Computed values

Q: What does DFT (r2SCAN) give for magnesium aluminum chromium sulfide (MgAlCrS₄) in Pnma (remark: with a line 84% as strong at 451 cm⁻¹)?
A: The frequency of the most intense infrared-active mode is 486 cm^-1.

Q: What does r2SCAN+U give for Li₄NiO₇Si₂ in Cc?
A: The frequency of the most intense infrared-active mode is 819 cm^-1, the band strength A of the most intense infrared absorption is 979 km/mol per formula unit, the volume-normalised total infrared band strength is 57.65 km/mol per Å³, the relative contribution of the strongest band to the total infrared intensity is 12 % and the highest Γ-point phonon frequency without LO–TO splitting is 1016 cm^-1.